DFT results

PBE0-D3(BJ)//ωB97X-D3(BJ) predicts that the pre-reaction complex of the gas-phase ligand exchange MoBr₄ + Si₂H₆ → MoHBr₃ + SiH₃SiH₂Br (triplet spin state) (remark: not checked against measurements) has a H − H(separated reactants) at 298 K of -15.3 kJ/mol.